r2SCAN predicts that TiLi2Na2S2O2 [C2/m, no. 12] (at 16 GPa) has a median optical transition energy of 4.732 eV.
MACE-MPA-0 (machine-learned potential) predicts that ZnRu3Nb8 [P4/mmm, no. 123] has an E_form of -0.10 eV atom⁻¹.
PBEsol predicts that Co4SSe3 [Pmn21, no. 31] has an E_form of -0.31 eV atom⁻¹.
PET-MAD-S 1.6 (machine-learned potential) gives GaBPAs [R3m, no. 160] a lowest Γ-point phonon frequency excluding acoustic modes (imaginary reported as negative) of 105.6 cm⁻¹.
HSE06 predicts that Zn2HgTe3 [P1] has a calculated lowest direct band-gap energy E_dir of 0.768 eV and a harmonic mean of the directional hole effective masses of 0.321 m0.
WC gives Ta2Ir2Al [P4/mbm] a density of electronic states g(E) within roughly 0.2 eV on either side of the Fermi level of 0.509 states/eV per atom.
HSE06 gives Rb8SeSTe2 [P2/m, no. 10] an a-axis length of 10.09 angstrom, a unit-cell edge length b of 5.834 angstrom, a length of lattice vector c of 10.11 angstrom, a density of 3.109 g/cm3, a mean NN distance of 3.473 angstrom and a β (conventional cell) of 109.5 degrees.
r2SCAN+rVV10 predicts that PdBaPO6 [P312, no. 149] has an E_form of -1.78 eV atom⁻¹.
G0W0+BSE gives TiHfSr2O6 [P4/mmm, no. 123] a spectral reflectance at 589 nm of 14.45 % and an index of refraction at 589 nm of 2.226.
r2SCAN gives Sn3Ni4Sb [C2/m, no. 12] a density of electronic states g(E) within roughly 0.4 eV on either side of the Fermi level of 0.454 states/eV per atom and a total energy with respect to the Pmm2-ordered phase of 1.007 meV per atom.
LDA predicts that Sn3Se4Te2 [P-6m2, no. 187] (remark: doubtful) has a density of electronic states g(E) within roughly 0.2 eV on either side of the Fermi level of 0.426 states/eV per atom.
r2SCAN predicts that Ga2NbTiAs2 [P4mm, no. 99] has a compression modulus of 124 GPa.
AM05 gives NiZr3 [Pm-3n, no. 223] a density of electronic states g(E) within roughly 0.2 eV on either side of the Fermi level of 1.299 states/eV per atom.
TPSSh gives CsHgSbCl6 [P312] a calculated band gap of 3.19 eV.
r2SCAN predicts that NiIrFe4Si2 [P-4m2, no. 115] has a mean atomic volume of 11.7 A^3/atom.
r2SCAN+rVV10 gives Co2P [I4/mmm] an E_form of -0.48 eV atom⁻¹. Measurements on Co2P (Pnma) find a formation enthalpy of -44.8 kcal/mol (298 K).